{"formula": "TaAu5", "sg": "C2/m", "xc": "DFT (PBEsol)", "remark": "without LO-TO splitting", "highest zone-center phonon frequency [cm⁻¹]": 161}
{"formula": "wolframite-type MgMoO4", "sg": "P2/c", "case": "Zr substituting for Mo, 25% Zr", "xc": "WC", "net spin moment of the cell [μB]": 2, "largest spin moment on one atom [μB]": 0.693}
{"formula": "RhMnCaP2(100) surface", "sg": "I-4m2", "case": "3.9 Å film", "xc": "PET-OMat-S (machine-learned potential)", "surface energy [J/m²]": 1.31}
{"formula": "Al3MnSc3Si2", "sg": "P-62m", "xc": "DFT (PBEsol)", "remark": "not the ground state", "computed band gap [eV]": 0.00}
{"formula": "K2SiAs2", "sg": "Ibam", "case": "Ga substituting for Si, 1 in 10", "xc": "PET-MAD-S 1.6 (machine-learned potential)", "substitution energy [eV]": -0.14}
{"formula": "FeCoScGe2", "sg": "I-4m2", "xc": "DFT-LDA", "remark": "doubtful: it includes the strain energy of another functional's geometry", "formation energy [eV per atom]": -0.52}
{"formula": "VZr2N2(110) surface", "sg": "C2/m", "case": "8.2 Å film", "xc": "MS-PBEl", "density of states within about 0.2 eV of the Fermi level [states/eV per atom]": 0.586}
{"formula": "ordered PbSnSe0.5Te1.5", "sg": "R3m", "xc": "DFT (PBEsol)", "shear modulus (Hill average) [GPa]": 29.36, "Young's modulus (Hill average) [GPa]": 73.06, "elastic constant C11 [GPa]": 85.32, "elastic constant C12 [GPa]": 21.46, "elastic constant C13 [GPa]": 36.57}